Calculated properties

Task: estimate the r2SCAN result for Co replacing Al in rhombohedral perovskite lanthanum aluminium oxide (in its lowest form at each charge) (remark: rough, as the host's stress is far from linear; the supercell may bias an open shell's anisotropy; a doubtful electronic state; not checked against measurements).
Answer: lowest principal elastic dipole moment at charge +1 and E$_{F}$ = E$_{v}$ (positive sign: defect expands the lattice) -0.9 eV, second-largest principal value of the elastic dipole tensor P$_{ij}$ at q = +1 with the Fermi level at the valence band edge (positive sign for expansion) -0.3 eV and elastic dipole tensor, max. principal value (q = +1, E$_{F}$ at VBM, > 0 for expansion) -0.3 eV

Task: estimate the r2SCAN result for a Ga atom (bonded to 5 O; 2.57 Å from the defect) at interstitial H (charge +1; as a hydroxyl; nearest metals Ga at 2.4 Å, Ga at 2.4 Å, Ga at 2.6 Å, Zn at 2.7 Å and Zn at 3.1 Å) in amorphous gallium-zinc oxide (5:1 Ga:Zn) (remark: such values missed their lab check; a learned potential made the glass).
Answer: gallium-71 quadrupolar coupling C_Q 24.3 MHz and EFG asymmetry parameter η 0.55

Q: What does r2SCAN molecular dynamics give for one impact of a neutral 25 eV H atom on amorphous SiO2 with 4.1 Si-CH3 per nm² (incident along the normal, on a line that passes 0.98 Å from H 1.2 Å above the top and 1.54 Å from H 1.4 Å above the top, slab at 0 K, depths below the host's highest atom, negative above it) (remark: one trajectory, not a mean; a learned potential made the glass)?
A: The potential energy gained by the system at time 0.1 fs is -0.02 eV, the potential energy gained by the system at time 1 fs is -0.01 eV, the potential energy gained by the system at time 2 fs is 0.09 eV, the potential energy gained by the system at time 2.9 fs is 0.53 eV, the potential energy gained by the system at time 3.8 fs is 1.45 eV and the potential energy gained by the system at time 4.7 fs is 1.81 eV.

Q: What does PBEsol ΔSCF on r2SCAN+rVV10 geometries give for a surface Ga atom (bonded to 5 O; 1.7 Å below the adsorbate-free surface's top heavy atom) beside the adsorbed product of the step Hf(NMe2)4 → Hf(NMe2)3* + NMe2* on beta-Ga$_{2}$O$_{3}$ (010) (clean surface) (coverage 0.73 per nm²) (remark: its lab check passed, but had no case like this; the surface is metastable, as it has a lower form; the product may have lower forms)?
A: The ΔBE(Ga 2p3/2) vs. the substrate peak is 0.55 eV.

Task: estimate the ωB97M-V/C-PCM//B3LYP-D4 result for H$_{3}$PO$_{4}$ + Ge(GeH$_{3}$)$_{3}$(OGeH$_{3}$) → P(O)(OH)$_{2}$(OGe(GeH$_{3}$)$_{3}$) + GeH$_{3}$(OH) in water (undissociated molecules at 1 mol/L in pure water, no explicit solvent) (remark: checked against only a few measurements).
Answer: free-energy change ΔG from reactants to products at 25 °C -7.9 kJ mol⁻¹

Task: estimate the LAK on r2SCAN geometries result for Zn-site-doped ZnO (P63mc, [Ge]/([Ge]+[Zn]) = 6.25%, N_Ge = 2.6×10²¹ cm⁻³) (periodic array of neutral dopants, at the undoped r2SCAN lattice, site symmetry m, no spin-orbit coupling) (remark: not checked against measurements).
Answer: doping-induced valence band edge shift (aligned at the host cores) -0.075 eV, remaining spectral weight at the top of the valence band 66 % and VBM weight on Ge 0.6 %

Q: What does HSE06 ΔSCF on r2SCAN geometries give for an O atom (of a hydroxyl; neighbours In at 2.14 Å (which has 6 O), In at 2.20 Å (5 O), In at 2.39 Å (6 O); H at 0.974 Å; 0.97 Å from the defect) at an O vacancy holding two H (charge +2; as one H on metal and a hydroxyl; the missing O was bonded to 2 In and 1 Ga; nearest metals Ga at 1.8 Å, In at 2.0 Å, In at 2.3 Å, In at 3.2 Å and In at 3.5 Å) in In-Ga-Zn oxide (amorphous, 10:1:1 metal atomic ratio) (remark: a learned potential made the glass; without the cell's charged background, about 0.2 eV higher per unit of positive charge)?
A: The O 1s XPS binding energy shift vs. the mean over O atoms in the defect-free film is 1.81 eV.

Task: estimate the PBEsol result for the band of the C-H stretch of CH bonded to two C and Pt (the lower in wavenumber of 2 such; one mode per cell) at the reacting site after the step Pt(MeCp)Me3 → Pt(MeCp)Me2* + Me* on Ru(0001) with 0.25 ML of O in hcp hollows, (2×2) (1.0 nm² cell) (remark: not checked against measurements; the product may have lower forms).
Answer: IR intensity per cell with the field normal to the surface 0.3 km/mol

Task: estimate the HSE06 on r2SCAN geometries result for an O atom (bonded to 2 Ga and 1 Zn at 1.85 to 1.95 Å) (the lower in coupling of 2 such) in amorphous gallium-zinc oxide (1:1 Ga:Zn) (defect-free, quenched sample 8) (remark: such values missed their lab check; a learned potential made the glass).
Answer: C_Q(¹⁷O) 5.10 MHz

Q: What does r2SCAN give for C replacing Al next to an O-site vacancy in alpha-aluminum(III) oxide (net spin 0 μB at charge +1 and 1 μB at charge 0, in a metastable form at charge +1) (remark: it has rearranged away from the named sites; one charge is never the lowest (negative U); such energies were too low in their lab check)?
A: The E$_{em}$^vert (e⁻ capture, initial q = +1) is 2.38 eV, the vertical electron photoionization energy of the defect in charge state 0 is 5.75 eV, the vertical emission energy for radiative hole capture at charge state 0 is 1.40 eV and the vertical photoionization energy for hole emission from charge state +1 is 4.77 eV.

Task: estimate the rev-vdW-DF2 result for CpCo(CO)2/Cu(100) (bare surface) (coverage 0.99 per nm², intact) (remark: the same calculation in r2SCAN+rVV10 missed its lab check; partly dissociated, with a bond stretched by over 18%).
Answer: adsorbate binding energy E$_{b}$ (more negative = stronger binding) -1.48 eV

Task: estimate the PBEsol result for t-ZrO$_{2}$ (space group P42/nmc) co-doped with 6.25% La and 6.25% Sc on cation sites plus 3.12% compensating V_O per O site (stress-free, one quasi-random Zr28La2Sc2O62 cell) (remark: the same calculation in r2SCAN+rVV10 missed its lab check; the tetragonal cell is distorted, and is tetragonal only on average; the cell is held, and may deform if free; functionals disagree widely; the atoms moved further after the cell was relaxed, which leaves some stress).
Answer: mean static k value at fixed strain 45.8, lowest principal static dielectric constant at constant strain 28.2, second-largest principal static permittivity at constant strain 37.8 and highest principal component of the static clamped-strain permittivity 71.5

Q: What does ωB97X-D3(BJ) give for the transition state for the gas-phase protolysis reaction MoOCl$_{3}$F + HF → MoOCl$_{2}$F$_{2}$ + HCl (singlet path)?
A: The incipient H–Cl bond distance is 1.57 Å and the Mayer bond order (MBO) of the H–Cl bond being formed is 0.47.

Task: estimate the HSE06 result for a Si dangling bond with three O neighbors and an added S atom near the polar 4H-SiC/SiO$_{2}$ interface (4.6 Å into the amorphous SiO2 from interface 1, the Si face, (0001), of 4H-SiC against SiO2) (remark: one site in one model; the site was built around H, so may be tight; a lower structure may be missing; not checked against measurements).
Answer: passivation reaction energy (negative if exothermic) exchanging atoms with orthorhombic S8 (Fermi level at mid-gap of 4H-SiC) -0.28 eV and passivation reaction energy (negative if exothermic) from H2S, releasing H2 (Fermi level at mid-gap of 4H-SiC) 0.15 eV

Q: What does r2SCAN give for Zn on Hf's site in HfSiO4 [I41/amd] (net spin 0 μB at charge 0 and 1 μB at charge -1, in a metastable form at charge -1) (remark: the spin is unsure; one charge is never the lowest (negative U); less sure for a partly filled level)?
A: The configuration-coordinate difference ΔQ between the q = 0 and q = -1 equilibrium geometries is 6.64 amu^½ Å and the largest shift in atomic position between the relaxed 0 and -1 charge states is 0.93 Å.

Q: What does r2SCAN+rVV10 give for the ligand transfer F* + SnCl4 → Cl* + SnFCl3, which hands Cl to a top Hf atom (originally bonded to 6 F) on (100) HfF$_{4}$ (1.52 nm² cell) (remark: this method missed its lab check on barriers; a higher saddle may lie on the way)?
A: The forward activation barrier starting from the adsorbed reactant is 0.46 eV, the transition-state energy relative to the separated reactants is -0.34 eV, the reverse barrier from the adsorbed products is 0.09 eV and the highest overall barrier between any state and a later state, with the desorption step counted is 1.36 eV.

Q: What does r2SCAN+rVV10//rev-vdW-DF2 give for the Si$_{2}$Cl$_{6}$* → SiCl$_{2}$SiCl$_{3}$* + Cl* step on Si-terminated C54-TiSi$_{2}$(111) at an Cl precoverage of 8.8 nm⁻² (1.36 nm² cell) (remark: the same calculation in rev-vdW-DF2 missed its lab check on clean surfaces' barriers; the layer has a lower arrangement that the search missed; the surface itself rearranges; counts from the reactant's rearranged layer; the search may have missed a lower arrangement of the layer; may include a further rebuilding of the surface)?
A: The apparent activation energy relative to the gas-phase reactant is 1.68 eV.

Task: estimate the TASK on r2SCAN+rVV10 geometries result for Fe-substituted 2H-MoSe$_{2}$ (P63/mmc, 4.17% of Mo replaced, N_Fe = 6.7×10²⁰ cm⁻³) (bulk layered crystal, periodic array of neutral dopants, at the undoped r2SCAN+rVV10 lattice, site symmetry mm2, no spin-orbit coupling) (remark: not checked against measurements; another form is close in energy, and other methods may prefer it).
Answer: calculated first moment of the lowest majority-spin in-gap impurity band above the VBM 0.09 eV, calculated bottom of the lowest majority-spin impurity band in the gap, above the valence band edge 0.07 eV, calculated upper edge of the lowest majority-spin in-gap impurity band above the VBM 0.12 eV, electron filling of the lowest-lying majority-spin impurity band within the bandgap 100 %, fraction on Fe of the lowest majority-spin impurity band in the gap 7 % and share on Fe's neighbours of the lowest majority-spin impurity band in the gap 12 %

Q: What does r2SCAN give for Ni replacing Ru in cubic RuTi [Pm$\bar{3}$m, cubic] (rich limits set by the pure elements or spontaneous vacancies, ignoring other compounds) (remark: not checked against measurements)?
A: The heat of solution of bulk nickel at the Ru-rich limit is 1.18 eV and the heat of solution of bulk nickel at the Ti-rich limit is -0.52 eV.

Q: What does r2SCAN+rVV10 give for the reaction O-Zr(NMe2)3* + O → O-Zr(NMe2)2(NMeCH2)* + OH (hydrogen abstraction by a radical; following O-H* + Zr(NMe2)4 → O-Zr(NMe2)3* + HNMe2; the grafted Zr is bonded to two O of the surface) on hydroxylated monoclinic ZrO$_{2}$($\bar{1}$11), with 4.5 bridging OH per nm² (1.33 nm² cell) (remark: not checked against measurements)?
A: The reaction energy after byproduct desorption, relative to the separated reactants is -0.84 eV.

Q: What does HSE06 give for V_O near the interface of SiO$_{2}$ on Si$_{0.5}$Ge$_{0.5}$(001), Si$_{0.5}$Ge$_{0.5}$ lattice-matched in plane to Si (2.0 Å into the amorphous SiO2 from interface 1, total charge 0, reaction: Si-Si + HF → Si-F + H-Si) (remark: one path at one site in one model; an end point may not be fully relaxed; the climb out of an intermediate well exceeds this barrier; more than one step, with one saddle converged; not checked against measurements)?
A: The forward energy barrier is 1.16 eV.

Q: What does r2SCAN give for an O atom (bonded to 1 In and 2 Ga; 3.31 Å from the defect) at interstitial H (charge +1; as a hydroxyl; nearest metals Ga at 2.5 Å, Ga at 2.6 Å, In at 2.8 Å, Ga at 2.8 Å and Ga at 2.8 Å) in amorphous indium-gallium oxide (1:5 In:Ga) (remark: not checked against measurements; a learned potential made the glass; includes a lasting rearrangement of the glass; without the cell's charged background, about 0.2 eV higher per unit of positive charge; with the core hole its sign may differ)?
A: The initial-state oxygen 1s core-electron binding energy minus its mean value in the film without defects is 0.17 eV and the change in the atom's initial-state O 1s binding energy on introducing the defect is -0.14 eV.

Q: What does rev-vdW-DF2 give for atomic oxygen incorporated interstitially just below the Al-terminated (100) facet of NiAl (1.5 O atoms/nm², most stable site 2.15 to 4.3 Å deep) (remark: this method missed its lab check on pure metals; the clean slab may be magnetic)?
A: The oxygen absorption energy from H$_{2}$O gas with release of H$_{2}$ gas (positive = endothermic) is 1.14 eV.

Task: estimate the r2SCAN result for $\mathrm{Mn_{i}}$ migration in cubic gallium monoarsenide (path: the lowest for long-range travel, charge +1) (remark: a rival form or path lies close; this method missed its lab check).
Answer: migration energy E$_{m}$ at ΔV/V$_{0}$ = -1.5% (hydrostatic) 0.332 eV, migration energy E$_{m}$ at ΔV/V$_{0}$ = +1.5% (hydrostatic) 0.300 eV, migration energy at -2% biaxial strain in the (001) plane for the most favorable orientation 0.318 eV, migration energy at +2% biaxial strain in the (001) plane for the most favorable orientation 0.279 eV, lowest migration barrier over all orientations with uniaxial stress along [110] giving -1% strain 0.317 eV and lowest migration barrier over all orientations with uniaxial stress along [110] giving +1% strain 0.320 eV

Task: estimate the HSE06 result for Re replacing Ti in rutile titanium(IV) oxide [P4$_{2}$/mnm, tetragonal] (charge 0, spin 3/2, about D2h symmetry, nucleus: Ti with 6 O at 1.93 to 1.99 Å, 3.57 Å from the atom with the most spin, mean of 4 alike) (remark: not checked against measurements).
Answer: ⁴⁷Ti quadrupolar coupling constant -15.6 MHz and EFG asymmetry parameter η 0.06

Task: estimate the r2SCAN ΔSCF on r2SCAN+rVV10 geometries result for an O atom (in HO2Ru; bonded to Ru) of reacted RuO4 (split into HORu (with H from the slab, on C) and 3 × O (on Si)) on Si(111), with one CH3 on each top Si atom (coverage 0.87 per nm²) (remark: its lab check passed, but had no case like this; other products may be lower; less sure, as electrons probably drifted into a level that the hole pulls down).
Answer: BE(O 1s) relative to E$_{vac}$ of the surface prior to adsorption (single-line experimental calibration) 533.67 eV

Task: estimate the ωB97M-V//ωB97X-D3(BJ) result for the gas-phase dissociative electron attachment e⁻ + CoCp(CO)(thf) → CoCp(thf)⁻ (as loosely held pieces) + CO (thf: tetrahydrofuran) (remark: not checked against measurements; a ground state's spin is unsure).
Answer: 0 K thermochemical threshold energy 1.47 eV

Q: What does transition-state theory on HSE06-D3(BJ)//r2SCAN+rVV10 give for the reaction C2H2(g) → C2H2* (addition to dangling bonds; one C atom bonds to the bare site) at a bare C atom on diamond(110) that is otherwise H-covered (a neighbouring C bears H, 1.07 nm² cell) (remark: r2SCAN+rVV10 missed its lab check on barriers)?
A: The log10 of the reaction rate per free site (s⁻¹) from the gas phase at 1 Torr and 700 °C is 0.9, the log10 of the reaction rate per free site (s⁻¹) from the gas phase at 1 Torr and 900 °C is 1.3 and the log10 of the reaction rate per free site (s⁻¹) from the gas phase at 1 Torr and 1100 °C is 1.6.

Q: What does r2SCAN give for interstitial B at the coincidence interface of C54 TiSi2(001) with N-terminated wurtzite AlN(000-1) (one solute atom per 0.79 nm², matched at 4:9 surface cells, rotated by 0.1°, AlN strained by 2.5% and 1.9%, with a the shortest axis and c the longest) (remark: not checked against measurements; an idealized interface, with no sites tried inside the AlN; the fracture surfaces are metastable; may not be fully relaxed; the conductor would break within itself first; includes a transfer of charge that parted faces wouldn't have)?
A: The interstitial-solute segregation energy to the AlN fracture surface from bulk TiSi$_{2}$ (negative for favorable segregation) is -3.84 eV.

Q: What does RPBE ΔSCF on r2SCAN+rVV10 geometries give for a Co atom (bonded to 7 C, and to Ir of the surface) of intact adsorbed CoCp(CO)2 on O-covered Ir(111) (0.25 ML, fcc sites, 2×2) (coverage 0.98 per nm²) (remark: not checked against measurements; at best metastable, as a reacted form is lower; a bond of the surface opens; less sure for a transition metal in a compound)?
A: The core-level Co 2p3/2 binding-energy shift (relative to Co bonded to 7 C in gaseous CoCp(CO)2, after adding the adsorbate-free surface's work function) is -1.88 eV.

Q: What does r2SCAN+rVV10 give for the F interstitial in triclinic ordered GeSe$_{0.25}$S$_{0.75}$ [P$\bar{1}$, triclinic] (an ordered alloy)?
A: The Bader charge of the F atom in charge state +1 is -0.75 e and the Bader charge of the F atom in charge state -1 is -0.80 e.

Task: estimate the result of a mean-field microkinetic model on optB88-vdW//rev-vdW-DF2 (worse than guessing on published processes) for thermal ALD of W on W(110) from W((CH3)3CN)2(N(CH3)2)2, then NH3 (doses: 10 Pa for 2 s then 100 Pa for 10 s, with 5 s purges) (remark: this model missed its lab check; the model has no sink for the precursor's carbon, so any that stays limits growth; no growth of W, with solid WC favoured; that may be false, as this functional puts deposition too far uphill).
Answer: net W loading per cycle at T = 300 °C 0.00 atoms/nm² and net W loading per cycle at T = 400 °C 0.00 atoms/nm²